Calculated properties

When niobium monotelluride (NbTe) in P-6m2, No. 187 is calculated with r²SCAN+rVV10, the magnetic moment per atom is 0.00 μB/atom. When ReGaSi in Cmcm is calculated with r²SCAN+rVV10, the magnetic moment per atom is 0.00 μB/atom. When Lu$_2$RuPd in Fm-3m, No. 225 is calculated with r²SCAN, the magnetic moment per atom is 0.00 μB/atom. When BaCaLaH$_7$ in P3m1, No. 156 is calculated with r²SCAN, the magnetic moment per atom is 0.00 μB/atom. When K2InBr3 in Cmcm is calculated with vdW-DF-cx, the magnetic moment per atom is 0.00 μB/atom. When HgUO4 in Cmmm is calculated with r²SCAN+rVV10, the magnetic moment per atom is 0.00 μB/atom. We ran r²SCAN+rVV10 on Y4Ni2RuI2 in P-3m1 and found that its magnetic moment per atom is 0.00 μB/atom. When NbIr4ZnB4 in P1 is calculated with r²SCAN, the magnetic moment per atom is 0.00 μB/atom. We ran r²SCAN+D4 on Ag$_2$HgGeF$_8$ in P2/m, No. 10 and found that its magnetic moment per atom is 0.00 μB/atom. We ran r²SCAN on La$_3$RuN in Pnma, No. 62 and found that its magnetic moment per atom is 0.00 μB/atom. When TiSn2O4 in P42/mbc is calculated with r²SCAN, the magnetic moment per atom is 0.00 μB/atom. We ran r²SCAN+rVV10 on KICl2 in Pa-3 and found that its magnetic moment per atom is 0.00 μB/atom.